DFT results

Compound  Space group  System  Method  Result
monoclinic YAcGeO5  C2/c  -  HSE  computed energy gap 4.97 eV
tetragonal MgMnSn4  I4/mcm  Sn-119 Moessbauer spectrometry  r²SCAN  chemical isomer shift of tin relative to SnO2 or CaSnO3 2.41 mm/s; Sn Mössbauer ΔEQ 0.93 mm/s; EFG tensor eigenvalue Vzz for Sn -10.8 ×10²¹ V/m²; tin electric field gradient (EFG) asymmetry parameter 0.51
Ca3RhAg2  Cmmm  -  r²SCAN  EFG tensor eigenvalue Vzz for Rh -0.65 ×10²¹ V/m²; rhodium electric field gradient (EFG) asymmetry parameter 0.77
monoclinic (NH4)2C8O4F4  C2/m  -  r²SCAN+rVV10  electron effective mass mn* (density of states) 4.7 m_e; 300 K effective density of conduction-band states NC 2.5e+20 per cm³; CB1–CB2 separation 1.64 eV; effective hole mass 3.7 m_e; hole DOS effective mass 3.5 m_e; valence band effective density of states Nv at 300 K 1.7e+20 per cm³